{"formula": "HgIn₂PbI₂Cl₂", "sg": "Cm, no. 8", "xc": "optPBE-vdW", "remark": "doubtful: it includes the strain energy of another functional's geometry", "formation energy referenced to the C2/m phases of HgIn₂PbCl₄ and HgIn₂PbI₄ [meV atom⁻¹]": 10.74}